First-principles data

Calculations on an α-In2Se3-type monolayer of Ga2Se2Te (Se-Ga-Se-Ga-Te from the bottom) (the polar form is the one with its fourfold metal below, lowest form kept from a search in a 2×2 cell, on the polar form's lattice, space group Cm) with r²SCAN+rVV10 (remark: not checked against measurements; only roughly relaxed, and may have returned to the polar or another known form) yield a magnitude of the electrostatic potential step across it of 0.65 V and a thickness between its outer atomic planes of 8.62 Å.